{"compound": "Hf2Ta2CN3", "space_group": "P3m1", "method": "optB88-vdW", "density of states within about 0.2 eV of the Fermi level [states/eV per atom]": 0.385}
{"compound": "Mg3Ga3Si2TaO14", "space_group": "P321", "method": "r2SCAN+D3(BJ)", "remark": "doubtful", "hole mass (harmonic mean over directions) [m_e]": 5.909}
{"compound": "AuCu2Sn", "space_group": "Amm2", "method": "r2SCAN", "density [g/cm³]": 11.50, "mean distance to the nearest neighbour [Å]": 2.672, "lattice constant a [Å]": 4.274, "lattice constant b [Å]": 5.893, "lattice constant c [Å]": 10.15, "mean distance from the Au site to its 12 nearest neighbours [Å]": 2.846}
{"compound": "Cu5Sn", "space_group": "C2/m", "method": "HSE06", "energy of formation [eV/atom]": 0.0}
{"compound": "AgCu2AsTe4", "space_group": "I-42m", "method": "PET-MAD-S 1.6 (machine-learned potential)", "bulk modulus [GPa]": 49}
{"compound": "TeSe2", "space_group": "C2/m", "system": "ε_[001] = -1%, uniaxial", "method": "optB88-vdW", "energy relative to the unstrained cell [meV/atom]": 0.385, "uniaxial stress, positive in tension [GPa]": -0.425}
{"compound": "ordered WGe0.5Si1.5", "space_group": "Amm2", "method": "HSE06", "remark": "doubtful: it includes the strain energy of another functional's geometry", "energy of formation [eV/atom]": -0.2}
{"compound": "Mg2SeTe", "space_group": "I-42d", "system": "at 1.5 GPa", "method": "PET-MAD-S 1.6 (machine-learned potential)", "mean lattice thermal conductivity at 300 K [W/(m K)]": 10.41, "lattice thermal conductivity across the c axis at 300 K [W/(m K)]": 10.67, "lattice thermal conductivity along the c axis at 300 K [W/(m K)]": 9.901, "mean lattice thermal conductivity at 300 K with a single isotope of each element [W/(m K)]": 10.92}
{"compound": "ScRu2P2", "space_group": "I4/mmm", "method": "LDA", "volume [Å³/atom]": 14}
{"compound": "HfGeN2O", "space_group": "I4mm", "method": "PBEsol", "shear modulus (Hill average) [GPa]": 33.55, "Young's modulus (Hill average) [GPa]": 93.55, "elastic constant C11 [GPa]": 166.9, "elastic constant C12 [GPa]": 159.1, "elastic constant C13 [GPa]": 96.05, "elastic constant C33 [GPa]": 299.1}
{"compound": "LaInZnSn", "space_group": "Pmmm", "method": "r2SCAN", "density [g/cm³]": 7.142, "mean distance to the nearest neighbour [Å]": 3.269, "lattice constant a [Å]": 4.570, "lattice constant b [Å]": 4.675, "lattice constant c [Å]": 4.765, "mean distance from the Zn site to its 12 nearest neighbours [Å]": 3.302}
{"compound": "B3P2Sb", "space_group": "Imm2", "method": "PBEsol", "longest distance from B to its first shell of neighbours [Å]": 2.196}